DFT results

crystal & system & functional & remark & integrated IR absorption intensity per cell, polarised along the surface normal [km/mol] \\
\hline
otherwise H-covered Si(001)-2×1 & band of the wag of AsH2 bonded to Ge (one mode per cell) at the reacting site after the step AsH3(g) → AsH2* + H* (at the two atoms of one dimer (bare Ge and bare Ge)), 2.4 nm² cell & rev-vdW-DF2 & not checked against measurements; the product may have lower forms & 6.4 \\
amorphous SiO2 with 4.1 OH per nm² & band of the antisymmetric C-H stretch of CH3 bonded to C (5 modes per cell) at the reacting site before the step O-H* + O-Hf(NEtMe)3* → (O)2Hf(NEtMe)2* + HNEtMe (earlier: Hf(NEtMe)4 binds at O-H and loses NEtMe as HNEtMe), 1.5 nm² cell & PBEsol & not checked against measurements; one small patch, and a learned potential made the glass & 19 \\
β-Si3N4(0001) with 6.0 NH2 and 6.0 NH per nm² & band of the rock of CH3 bonded to Si (2 modes per cell) at the reacting site after the step N-H* + SiMe2(NMe2)2 → N-SiMe(NMe2)2* + CH4, 1.5 nm² cell & r²SCAN+rVV10 & not checked against measurements; the product may have lower forms & 14 \\